Calculated properties

r²SCAN run on MgVO₃ (magnesium vanadium oxide) in No. 63, (010)-oriented surface finished: surface energy γ = 0.88 J m⁻²
r²SCAN run on Mg₂Mn₆CN in No. 123 finished: magnetic moment per atom = 1.46 μ_B/atom
r²SCAN run on SrMg₃GeN₄ in No. 8, (001)-oriented surface (remark: may be polar) finished: surface energy γ = 1.39 J m⁻²
HSE06 run on GeSi₂O₆ in No. 5, temperature: 300 finished: phonon thermal conductivity in the direction of highest conductivity at 300 K from HSE06 Boltzmann transport calculations = 6.81 W m⁻¹ K⁻¹, average lattice thermal conductivity without isotope scattering at 300 K from the Boltzmann transport equation using HSE06 = 5.01 W m⁻¹ K⁻¹, 4ph share of the total scattering rate of heat-carrying phonons at 300 K (HSE06 phonon BTE) = 34.1 %, phonon mean free path at which the normalized cumulative κL reaches 0.5 (BTE with HSE06, T = 300 K) = 12.7 nm, lattice contribution to the a-axis thermal conductivity at 300 K (HSE06 + BTE) = 3.67 W m⁻¹ K⁻¹, κ_lat along the b axis at 300 K from the phonon Boltzmann equation in HSE06 = 4.47 W m⁻¹ K⁻¹
r²SCAN run on VFe3Al2 in P-3m1, (0001) surface finished: surface energy γ = 2.18 J m⁻²
r²SCAN run on calcium fluoride in No. 62 finished: ΔEf = -4.21 eV atom⁻¹; vs experiment: CaF2 (fluorite, Fm-3m): formation enthalpy = -1215 kJ/mol (298.15 K)
r2SCAN+rVV10 run on HgSb₂ (mercury antimonide) in No. 98 finished: ΔEf = 0.07 eV atom⁻¹
r²SCAN run on LaMgAg in P-62m finished: ΔEf = -0.27 eV atom⁻¹